DFT results

osmium monosilicide (OsSi) [Pm-3m], unsupported (100) film with a thickness of 3.09 nm, made, 21 atomic planes, both outermost planes Si, [011] transport at 300 K by PBEsol + non-self-consistent spin-orbit coupling on rescaled r2SCAN geometries (remark: not checked against measurements; functionals differ widely on its moments; run without spin, though it may be magnetic) -> ballistic Landauer conductance per width 17.1 G₀/nm, ballistic conductance per unit cross-sectional area 0.430 ×10¹⁵ S/m², Sharvin conductance per unit area relative to the bulk value 1.26, σ/σ_bulk (same constant τ) 0.807
Ru [P63/mmc], free-standing 1.17 nm thick (10-10) film, 10 atomic layers, both faces Ru-terminated and cut 0.78 Å above the next layer, with 8.7 F atoms/nm² adsorbed in an ordered layer on the top face, 300 K, current along [1-210] by DFT-r2SCAN (remark: not checked against measurements; magnetic here, unlike the bulk, perhaps spuriously; functionals differ widely on its moments) -> ballistic electrical conductance per unit width with a rigid -0.2 eV shift of the Fermi level 19.2 G₀/nm, ballistic electrical conductance per unit width with a rigid -0.1 eV shift of the Fermi level 18.6 G₀/nm, ballistic electrical conductance per unit width with a rigid +0.1 eV shift of the Fermi level 19.7 G₀/nm, ballistic electrical conductance per unit width with a rigid +0.2 eV shift of the Fermi level 20.0 G₀/nm